Task: estimate the DFT-r2SCAN result for Ba4CuAu3 (space group P-6m2).
Answer: DOS within ~0.4 eV of E_F 0.726 states/eV per atom, highest Γ-point phonon frequency of the simulation cell 123.2 cm-1 and mixing energy relative to BaCu and BaAu in the P63/mmc structure -10.52 meV per atom

Task: estimate the optB88-vdW result for ordered Nb0.5Ta0.5SiC2 (space group P3m1) (under uniaxial strain of -1.6% in the [11-20] direction).
Answer: DOS within ~0.2 eV of E_F 0.405 states/eV per atom, elastic strain energy 3.366 meV per atom and uniaxial stress (tension positive) -5.337 GPa

Q: What does DFT-r2SCAN give for cubic diamond (C) (under +2.25% shear between [001] and [110])?
A: The static dielectric constant ε_0 is 5.8.
When unstrained C (diamond, Fd-3m) is measured, the static permittivity is 5.7 (CVD).

Task: estimate the DFT-PBEsol result for Cd4Zn2Se2Te3S (space group P1) (+2% biaxial strain in the (100) plane).
Answer: volume per atom 28.9 Å^3/atom

Task: estimate the HISS result for FeLiBr4 (space group I-4) (in the LiFeCl4 lattice) (remark: doubtful: it relaxed to a cell whose proportions differ from the given one's by over 8%; without LO-TO splitting).
Answer: top zone-centre optical mode 333 cm-1

Q: What does DFT-PBEsol give for PdNiCa (space group Imma) (remark: without LO-TO splitting)?
A: The top zone-centre optical mode is 257 cm-1.

Task: estimate the DFT-PBEsol result for PbSn2Si5 (space group Cm).
Answer: lowest optical-branch frequency at the BZ center (negative for an imaginary mode) 42.49 cm-1

Q: What does SevenNet-l3i5+D3(BJ) (machine-learned potential) give for MgCa4Te3S2 (space group Imm2) (remark: doubtful: the cell and its end members may not have kept one structure)?
A: The mixing energy relative to Ca4MgS5 and Ca4MgTe5 in the Immm structure is 50.19 meV per atom.